amorphous SiO2 with 4.1 OH per nm², reaction O-H* + MoOF4 → O-MoOF3* + HF, 1.45 nm² cell, gas at 10 Pa
functional: transition-state theory on ωB97M-V//r²SCAN+rVV10
remark: r2SCAN+rVV10 missed its lab check on sticking probabilities; one patch of a glass that a learned potential made; the slab has a lower form
Arrhenius activation energy of the reaction from the adsorbed state (250 °C): 0.48 eV
log10 of the rate constant of the reaction from the adsorbed state in s⁻¹ (250 °C): 7.8
log10 of the reverse rate constant in s⁻¹ (250 °C): 10.4
log10 of the reaction probability per collision (250 °C): -0.7

amorphous Si₃N₄ surface with 4.3 NH₂ nm⁻² and 4.3 NH nm⁻², reaction aniline → NHPh* + H* (by N-H scission, opening one of the surface's Si-N bonds), 1.16 nm² supercell, gas pressure 10 Pa
functional: transition-state theory on rev-vdW-DF2//r²SCAN+rVV10
remark: this method missed its lab check on sticking probabilities; its edge-sharing tetrahedra may be unusually reactive; one patch of a glass that a learned potential made; the adsorbed and transition states count from slightly different forms of the surface; the slab has a lower form
Arrhenius activation energy of the reaction from the adsorbed state (250 °C): 1.42 eV
log10 of the rate constant of the reaction from the adsorbed state in s⁻¹ (250 °C): -1.8
log10 of the forward rate per site in s⁻¹, ignoring the reverse reaction (250 °C): -7.7